Within SOGGA11, CdIn$_{2}$SnAs$_{3}$P (space group Cc, monoclinic) (remark: doubtful: it includes the strain energy of another functional's geometry) is found to have an energy measured from that of the Cm ordering with an unlike-pair fraction of 67% of 14.71 meV atom⁻¹.
Ag$_{2}$ZnSiSSe$_{3}$ (space group P1, triclinic) was studied in PET-OMAD-S (machine-learned potential), where its energy measured from that of the Cm ordering with an unlike-pair fraction of 67% equals -29.74 meV atom⁻¹.